Calculated properties

transition-state theory on PBE0-D3(BJ) run on gas-phase reaction MoO(OiPr)4 → MoO(OH)(OiPr)3 + propene (remark: not checked against measurements) finished: log10 k∞ (s⁻¹) at 200 °C = -10.2, log10 k∞ (s⁻¹) at 300 °C = -5.9, log10 k∞ (s⁻¹) at 400 °C = -2.9
transition-state theory on r2SCAN-D4//PBE0-D3(BJ) run on the gas-phase reaction Ti(NMe2)3(O2CH) → TiH(NMe2)3 + CO2 (remark: not checked against measurements) finished: log10 k∞ (s⁻¹) at 200 °C = -5.3, log10 k∞ (s⁻¹) at 300 °C = -2.0, log10 k∞ (s⁻¹) at 400 °C = 0.3
transition-state theory on CCSD(T)//PBE0-D3(BJ) run on gas-phase reaction P(OiPr)3 → PH(OiPr)2 + Me2CO (remark: not checked against measurements) finished: log10 k∞ (s⁻¹) at 200 °C = -16.0, log10 k∞ (s⁻¹) at 300 °C = -10.9, log10 k∞ (s⁻¹) at 400 °C = -7.3
transition-state theory on r2SCAN-D4//PBE0-D3(BJ) run on gas-phase reaction In(NEtMe)3 → InH(NEtMe)2 + MeN=CHMe (remark: not checked against measurements) finished: log10 k∞ (s⁻¹) at 200 °C = -0.7, log10 k∞ (s⁻¹) at 300 °C = 1.7, log10 k∞ (s⁻¹) at 400 °C = 3.4
transition-state theory on ωB97M-V//PBE0-D3(BJ) run on gas-phase reaction ZnMe(NHtBu) → ZnMe(NH2) + Me2C=CH2 (remark: not checked against measurements) finished: log10 k∞ (s⁻¹) at 200 °C = -16.8, log10 k∞ (s⁻¹) at 300 °C = -11.6, log10 k∞ (s⁻¹) at 400 °C = -7.9
transition-state theory on PBE0-D3(BJ) run on gas-phase reaction SnH3(iPr) → SnH4 + propene (remark: not checked against measurements) finished: log10 k∞ (s⁻¹) at 200 °C = -23.8, log10 k∞ (s⁻¹) at 300 °C = -17.3, log10 k∞ (s⁻¹) at 400 °C = -12.7
transition-state theory on r2SCAN-D4//PBE0-D3(BJ) run on gas-phase reaction GeMe3(NHtBu) → GeMe3(NH2) + Me2C=CH2 (remark: not checked against measurements) finished: log10 k∞ (s⁻¹) at 200 °C = -15.9, log10 k∞ (s⁻¹) at 300 °C = -10.8, log10 k∞ (s⁻¹) at 400 °C = -7.2
transition-state theory on PBE0-D3(BJ) run on gas-phase reaction Li(OEt) → Li(OH) + C2H4 (remark: not checked against measurements) finished: log10 k∞ (s⁻¹) at 200 °C = -13.0, log10 k∞ (s⁻¹) at 300 °C = -8.3, log10 k∞ (s⁻¹) at 400 °C = -5.1